| Formula | Space group | Functional | Mean electron mass [electron masses] |
|---|---|---|---|
| Rb3Y(AsO4)2 | P-3m1 | r2SCAN | 0.46 |